When BiCu3InNi3 in Pm (+1% isotropic strain within the (001) plane) is calculated with DFT-PBE, the N(E) within ~0.2 eV of EF is 0.523 states/eV per atom.
We ran MACE-MPA-0 (machine-learned potential) on GeSi2 in P-3m1 (+2.4% isotropic strain within the (0001) plane) and found that its lowest q = 0 optical phonon frequency ν_opt (minus sign if imaginary) is 80.41 1/cm.
We ran DFT-PBEsol on NbO8TiW2 in P2/m (+2% isotropic strain within the (010) plane) and found that its N(E) within ~0.4 eV of EF is 0.467 states/eV per atom, its E_strained − E_unstrained is 12.65 meV atom⁻¹ and its mean in-plane stress σ∥ (positive = tensile) is 9.269 GPa.
When AsBeK4P in R3m (+3.38% shear, axes [1-100] and [0001]) is calculated with DFT-PBE, the calculated direct gap Eg,dir is 1.022 eV.
We ran DFT-PBEsol on bismuth disulfide in C2/m (uniaxial strain ε = +0.8% along [100]) and found that its longest S bond length in the first coordination shell is 2.820 Å and its average transverse strain is -0.284 %.
We ran rVV10 on P2PbSi in R3m (at a pressure of 2 GPa) and found that its a is 3.751 Å, its lattice parameter c is 24.84 Å, its mass density is 4.893 g/cm3 and its mean NN distance is 2.355 Å.
When an ultrathin sheet of germanium diselenide (in-plane εxx = εyy = +3.2%) is calculated with PBE+D3, the E_strained − E_unstrained is 19.59 meV atom⁻¹ and the average in-plane stress σ2D (+ tensile, − compressive) is 2.485 N/m.
We ran PET-OMat-S (machine-learned potential) on Au2GeS3 in Fdd2 and found that its arithmetic mean of the Voigt and Reuss shear moduli is 11.64 GPa, its E_Hill is 30.68 GPa, its energy per atom referenced to the Cc structure is -12.09 meV atom⁻¹, its νH is 0.318, its polycrystalline longitudinal sound velocity is 2.560 km s⁻¹ and its transverse elastic wave velocity in the polycrystal is 1.324 km s⁻¹.
When NSSn2 in P4/mmm is calculated with DFT-PBEsol (remark: doubtful), the ⟨vF⟩ is 4.817 10⁵ m/s.
We ran HSE06@PBE on ClLiPY in R3m (+0.75% isotropic strain within the (0001) plane) and found that its calculated direct gap Eg,dir is 3.221 eV.
We ran DFT-PBEsol on half-Heusler GePtTi in F-43m (-0.8% isotropic strain within the (001) plane) and found that its volume per atom is 17.2 Å³/atom.
We ran DFT-PBE on HINa2 in P4/mmm (at a pressure of 1 GPa) and found that its electron band mass is 0.45 m_e.